DFT results

| Crystal | Symmetry | Case | Theory | Remark | Result |
|---|---|---|---|---|---|
| Pd5HgAs | P4/mmm | Co_Pd (12-fold site), 1 in 20 | PBEsol | - | substitutional energy 1.40 eV |
| ordered AlP0.5As0.5 | P1 | Si_As (site 4 of 4), 1 in 8 | HSE06 | doubtful: it includes the strain energy of another functional's geometry | substitutional energy 2.56 eV |
| LaVNiP2(100) slab | I-4m2 | 5.7 Å film | PBEsol | - | γ_surf 1.76 J/m^2 |
| Sc3PdNi2 | P4/mmm | (110) surface, 6.7 Å film | r²SCAN | - | γ_surf 1.40 J/m^2 |